First-principles data

SmGa [Cmcm]
functional: r2SCAN meta-GGA
atomic volume: 25.3 Å^3/atom

NaLa4Se5 [I4/m]
functional: r2SCAN+rVV10
atomic volume: 27.8 Å^3/atom